Calculated properties

formula; system; theory; remark; n-type SBH difference between polarization states (away from minus toward the electrode) [eV]
a shorted capacitor of polar (Pca21) Hf0.5Zr0.5O2 (001) between Mo(110) electrodes; 8 cation planes thick, ordered alloy, bcc Mo strained to fit the film, abrupt single-domain model, polarization counted from cubic fluorite, with Mg in place of all the outermost cations and 1 O removed for each outermost cation at its top interface, at the bottom electrode; RPBE on r2SCAN+rVV10 geometries; "the same calculation in r2SCAN+rVV10 missed its lab check; includes any change in the interface's bonding"; 0.30